Calculated properties

Nb2Ru3In (P4/mmm), Ru_In^{×} center, 24-atom cell, from the pure elements / rev-vdW-DF2 (remark: doubtful: it includes the strain energy of another functional's geometry) / defect formation energy: 1.76 eV
In7GaP6As2 (Pm), neutral In-on-P antisite (site 4 of 6), 32-atom cell, from the pure elements / GAM (remark: doubtful: it includes the strain energy of another functional's geometry) / defect formation energy: 2.77 eV
MgScAu4Al2 (R-3m), Al_Au^{×} center (next to 4 Al, 6 Au, 3 Mg and 1 Sc), 32-atom cell, from the pure elements / DFT-LDA (remark: doubtful: it includes the strain energy of another functional's geometry) / defect formation energy: 0.73 eV
Ga7AlP8 (Pm), v_Ga^{×} center (site 3 of 5), 32-atom cell, from the pure elements / DFT-LDA (remark: doubtful: it includes the strain energy of another functional's geometry) / defect formation energy: 4.69 eV
CsTe4 (P2_1/c), v_Cs^{×} center, 40-atom cell, Cs-rich / GGA-PBEsol / defect formation energy: 2.64 eV
Ti6Rh7Al16 (Fm-3m), Rh_Ti^{×} center, 29-atom cell, from the pure elements / vdW-DF2 / defect formation energy: -0.55 eV
MgTiNi (P4/nmm), Mg_Ni^{×} center, 24-atom cell, from the pure elements / r²SCAN / defect formation energy: 1.41 eV
Mg5Rh6Sn (C2/m), C_i^{×} center, 36-atom cell, from the pure elements / PET-MAD-S 1.6 (machine-learned potential) / defect formation energy: 2.04 eV
Mg5Cd3S8 (P-4), Mg_i^{×} center, 32-atom cell, from the pure elements / HSE / defect formation energy: 2.11 eV
Rb2CuBr3 (Pnma), v_Br^{×} center (site 2 of 3), 48-atom cell, from the pure elements / r²SCAN (remark: doubtful: the cell, or its vacuum, may be too small for this result) / defect formation energy: 4.44 eV
Li2TlI3 (P-4m2), neutral I vacancy (4-fold site), 48-atom cell, from the pure elements / GGA-PBEsol / defect formation energy: 3.57 eV
HfSbSe4 (C2/m), Sb_Hf^{×} center, 36-atom cell, from the pure elements / r2SCAN+D3(BJ)-ATM (remark: doubtful: it includes the strain energy of another functional's geometry) / defect formation energy: 4.13 eV
BaPt2P2 (I4/mmm), v_Ba^{×} center, 25-atom cell, from the pure elements / DFT-LDA (remark: doubtful: it includes the strain energy of another functional's geometry) / defect formation energy: 5.03 eV
Sc2InN3 (Pmmm), v_N^{×} center (site 4 of 4), 48-atom cell, from the pure elements / PET-OMat-S (machine-learned potential) / defect formation energy: 3.79 eV
magnesium chromate(VI) (MgCrO4) (C2/m), O_i^{×} center, 24-atom cell, from the pure elements / GGA-PBEsol / defect formation energy: 1.38 eV
SrMg6In6 (C2/m), In_Mg^{×} center (site 2 of 2), 26-atom cell, from the pure elements / GGA-PBEsol / defect formation energy: 0.13 eV
SrCaSi (P31m), N_i^{×} center, 27-atom cell, from the pure elements / r²SCAN (remark: doubtful: it includes the strain energy of another functional's geometry) / defect formation energy: -1.46 eV
Y3Zn2Si4 (C2/m), Zn_Si^{×} center (next to 1 Si and 2 Zn), 27-atom cell, from the pure elements / vdW-DF (remark: doubtful: it includes the strain energy of another functional's geometry) / defect formation energy: 0.52 eV
Zr2BiO2 (I4/mmm), Zr_Bi^{×} center, 25-atom cell, from the pure elements / TM (remark: doubtful: it includes the strain energy of another functional's geometry) / defect formation energy: 3.20 eV
Ca3Cu2Zn2Sb4 (P-3m1), neutral Zn-on-Cu antisite, 44-atom cell, from the pure elements / HSE (remark: doubtful: it includes the strain energy of another functional's geometry) / defect formation energy: 0.88 eV
CsMg4SbBi2 (P4/mmm), Bi_i^{×} center, 32-atom cell, from the pure elements / HSE (remark: doubtful: it includes the strain energy of another functional's geometry) / defect formation energy: 2.31 eV
BiSF (Pnma), F_i^{×} center, 24-atom cell, from the pure elements / HSE06+D3(BJ) (remark: doubtful: it includes the strain energy of another functional's geometry) / defect formation energy: -0.31 eV
Ta5WC6 (C2/m), v_Ta^{×} center (site 3 of 3), 36-atom cell, from the pure elements / r²SCAN (remark: doubtful) / defect formation energy: 3.03 eV
Rh7Ga (Fm-3m), v_Rh^{×} center (next to 12 Rh), 32-atom cell, Ga-rich / HSE (remark: doubtful: it includes the strain energy of another functional's geometry) / defect formation energy: 2.27 eV